MgVPd₄ (space group P4/mmm, no. 123)
functional: r2SCAN
log moment slope with log volume: 1.55
hydrostatic bulk modulus: 146 GPa

LaV2Fe9 (space group R-3m)
functional: r2SCAN
log moment slope with log volume: 0.78
hydrostatic bulk modulus: 124 GPa